DFT results

crystal & symmetry & case & theory & result \\
\hline
As1 In1 Se1 Zn1 & R3m, rhombohedral & Cr_In & the study of a defect (r²SCAN+rVV10, against HSE06's band edges) & defect formation enthalpy at mid-gap EF under the growth conditions most favourable to the defect 0.99 eV \\
Ag2 Cd1 S1 Se3 Sn1 & Cm, monoclinic & Cu_i & the study of a defect (r²SCAN+rVV10, against HSE06's band edges) & defect formation enthalpy at mid-gap EF under the growth conditions most favourable to the defect 0.93 eV; interstitial formation energy at mid-gap (elemental reference) 0.50 eV \\
CdInPSe & R3m & Mg on In's site & the study of a defect (r²SCAN+rVV10, against HSE06's band edges) & defect formation enthalpy at mid-gap EF under the growth conditions most favourable to the defect 0.95 eV \\
SrCaZn2As3 & C2/m & interstitial Co & the study of a defect (r²SCAN, against HSE06's band edges) & defect formation enthalpy at mid-gap EF under the growth conditions most favourable to the defect 2.07 eV; interstitial formation energy at mid-gap (elemental reference) 1.31 eV \\
Ag1 Cu1 Hg1 Se4 Si1 & I-4, tetragonal & Br_i & the study of a defect (r²SCAN, against HSE06's band edges) & defect formation enthalpy at mid-gap EF under the growth conditions most favourable to the defect 2.19 eV; interstitial formation energy at mid-gap (elemental reference) 1.11 eV \\
Ag3NSeO3 & R3c & interstitial Ag & the study of a defect (r²SCAN, against HSE06's band edges) & defect formation enthalpy at mid-gap EF under the growth conditions most favourable to the defect 1.07 eV; interstitial formation energy at mid-gap (elemental reference) 1.07 eV \\
ordered Sn0.2Ge0.8Te0.8Se0.2 & R3m, rhombohedral & Tl_Ge & the study of a defect (r²SCAN, against HSE06's band edges) & defect formation enthalpy at mid-gap EF under the growth conditions most favourable to the defect -0.06 eV \\
ordered Ga0.875Al0.125P & F-43m, cubic & Fe_Al & the study of a defect (r²SCAN, against HSE06's band edges) & defect formation enthalpy at mid-gap EF under the growth conditions most favourable to the defect 1.36 eV; defect formation energy at mid-gap on the lowest-energy site under the most favorable growth conditions 1.36 eV \\
SrAl2O4 & P63 & interstitial F & the study of a defect (r²SCAN, against HSE06's band edges) & defect formation enthalpy at mid-gap EF under the growth conditions most favourable to the defect 0.94 eV; F_i formation energy (EF at midgap, elemental F reference) -3.05 eV \\
Be2SnSiAs4 & I-4 & In on Si's site & the study of a defect (r²SCAN, against HSE06's band edges) & defect formation enthalpy at mid-gap EF under the growth conditions most favourable to the defect 0.10 eV; defect formation energy at mid-gap on the lowest-energy site under the most favorable growth conditions 0.10 eV \\
Ba3 Bi3 Sc1 & Cmce, orthorhombic & Sn_Bi & the study of a defect (r²SCAN+rVV10, against HSE06's band edges, with one trapped carrier's self-interaction removed) & defect formation enthalpy at mid-gap EF under the growth conditions most favourable to the defect 0.96 eV; defect formation energy at mid-gap on the lowest-energy site under the most favorable growth conditions 0.96 eV \\
Cd2SnSiAs4 & I-4 & C on As's site & the study of a defect (r²SCAN+rVV10, against HSE06's band edges) & defect formation enthalpy at mid-gap EF under the growth conditions most favourable to the defect 2.72 eV \\